Simulation summary

According to HSE06 ΔSCF, a Si atom (bonded to 2 O at 1.63 to 1.64 Å, 1 N at 1.72 Å and 1 Si at 2.52 Å; 1.4 Å from the defect's centre; 3.7 Å into the amorphous Si4O5N2 from the interface) at an O vacancy (charge 0; 4.8 Å into the amorphous Si4O5N2 from the interface) in a stack of Si4O5N2/Si(001) interface (remark: atoms' shifts narrowly missed their lab check; one small model of the interface; the frozen core made Si's shifts 12% too large in test molecules; includes this model's interface dipole) has a Si 2p binding energy shift with respect to the average in the interior of defect-free silicon of 2.93 eV. According to HSE06-D3(BJ)//r2SCAN+rVV10, the ligand transfer F* + NbCl5 → Cl* + NbFCl4, which hands Cl to the added Al atom (originally bonded to 5 F) on α-AlF3(01-12) with an added AlF3 monomer (1.92 nm² supercell) (remark: r2SCAN+rVV10 missed its lab check on barriers; a higher saddle may lie on the way; a lower path may exist; the barrier may be largely the molecule's release from another site) has an intrinsic barrier from the adsorbed state of 1.57 eV, a TS energy relative to separated reactants of -0.17 eV, a reverse barrier from the adsorbed products of 1.31 eV and a maximum energy climb along the path through desorption, from any state to a later one of 1.83 eV. According to r2SCAN+rVV10, an unsupported 3-cation-layer (001) slab cleaved from ferroelectric o-Hf0.5Zr0.5O2 (Pca21) (polar c axis, layer-by-layer Hf/Zr ordering, no adsorbates) (remark: not checked against measurements; it may have no barrier to the lower form; only metastable; the k-mesh can miss a band edge) has an electron affinity of the P+ face measured from the bulk E_C of 1.73 eV and an EA (bulk band edge, negative polar face) of 4.12 eV. According to RPBE, S at the coherent Ir(111)/Ru(0001) interface (1 solute per 0.77 nm², 1:1 surface unit cell match, twist angle 0°, Ru strain 0.5% and 0.5%) (remark: not checked against measurements; an idealized interface, with no sites tried inside the Ru) has a minimum segregation energy over all sites, relative to a substitutional site in bulk Ir (negative if bound) of -0.24 eV. According to PBE0-D3(BJ)//ωB97X-D3(BJ), the dissociative (e,2e) reaction of gas-phase IrF2(NH2) leading to neutral IrF(NH2) and the F⁺ ion (remark: not checked against measurements; a ground state's spin is unsure) has a thermochemical onset at 0 K of 21.20 eV. At the rev-vdW-DF2 level, CH3NHCH2CH adsorbed on Ni(111) shows a Bader net charge Q_ads of -0.27 e, an adsorbate-induced work function change, one adsorbate per 0.85 nm² of -1.32 eV and a largest harmonic frequency of the adsorbed species of 3282 cm^-1. According to r2SCAN+rVV10 with HSE06 band edges, a Ta_i center in 2H-molybdenum disulfide (remark: a lower state may be missing; spin-orbit coupling matters here, and is left out; less sure for a partly filled d or f shell) has a transition level ε(+/2+) measured from the VBM of 0.96 eV and a transition level ε(+/2+) measured down from the CBM of 0.52 eV. According to B2GP-PLYP-D3(BJ)//ωB97X-D3(BJ), gaseous W(CO)(NH3)⁻ (quartet, anion of: ammine(carbonyl)tungsten) has a ΔE_elec(sextet − quartet) of 0.26 eV. According to DFT (PBEsol), the band of the wag of NH2 bonded to Al (3 modes per cell) at the reacting site after the step N-H* + MoO2Cl2 → N-MoO2Cl* + HCl on (10-10) surface of AlN with one NH2 group bonded to each outermost aluminum and one hydrogen atom to each outermost nitrogen (0.9 nm² surface cell) (remark: the product may have lower forms; less sure, as it couples to atoms that were held) has an intensity-weighted mean harmonic frequency of 653 cm^-1. According to DFT (r2SCAN), a Ga atom (bonded to 4 O; 3.26 Å from the defect) at interstitial H (charge -1; as H on metal; nearest metals In at 1.9 Å, In at 1.9 Å, Ga at 2.7 Å, Ga at 2.8 Å and Ga at 3.3 Å) in amorphous In-Ga oxide (In:Ga = 1:2) (remark: such values missed their lab check; a learned potential made the glass; usually not the lowest form at this charge) has a gallium-71 quadrupolar coupling C_Q of -14.6 MHz and an asymmetry parameter η of the electric field gradient tensor of 0.67. At the DFT (PBEsol) level, anatase TiO2:In,W (2 In and 1 W at Ti sites, 8-formula-unit cell) (most stable ordering identified (P1), optimized at zero stress, undistorted anatase axes labeled so that a ≤ b, single-domain state at 0 K and fixed strain) (remark: the same calculation in r2SCAN+rVV10 missed its lab check; the cell is polar, so this may be a frozen ferroelectric's response) shows an avg. static dielectric constant κ of 42.8, a static dielectric constant ε_0 in the a direction of 40.0, a static dielectric constant along b of 67.9 and a static permittivity ε_c of 20.5. At the r2SCAN+rVV10 level, the originally bare (10-10) face of wurtzite-type ZnO after uptake of 0.7 HBr molecules per square nanometer (1.34 nm² supercell) shows a broken back-bond count per simulation cell of 0.0. According to DFT (PBEsol), one Ni adatom on Cl/Si(100)-(2×1) with Cl–Si–Si–Cl dimers (remark: the same calculation in r2SCAN+rVV10 missed its lab check on barriers; it lies within the top layers, so is no ordinary adatom) has an E_a for hopping along the fast-diffusion direction of 1.271 eV and an adatom migration barrier for hopping in the second most favourable direction of 1.514 eV. According to DFT (LDA), polar orthorhombic (Pca21) Hf0.5Zr0.5O2 with Cr on 18.8% of the cation sites and compensating vacancies on 4.69% of the O sites (stress-free, one quasi-random Hf13Zr13Cr6O61 cell) (remark: not checked against measurements; uncertain, as one strain is very soft) has a polycrystalline bulk modulus in the Hill approximation of 177 GPa and a G_VRH of 84 GPa. According to ωB97M-V//ωB97X-D3(BJ), gaseous Mo(EtCp)2 (name: bis(ethylcyclopentadienyl)molybdenum) has a Mo(4d) character of the attached electron's orbital at the anion's equilibrium geometry of 73 %, a C(2p) character of the attached electron's orbital at the anion's equilibrium geometry of 25 % and a √⟨r²⟩ of the excess-electron orbital at the anion's equilibrium structure of 1.8 angstrom. According to RPBE on rescaled r2SCAN geometries, an interstitial hydrogen atom paired with a substitutional sulfur atom on the copper site in Cu (copper) [#225] (cell with 108 lattice sites, defect–defect distance 3.19 Å, 3 bridging host atoms, H 6-fold coordinated to Cu) (remark: not checked against measurements) has a binding energy (positive for attraction) of 0.040 eV.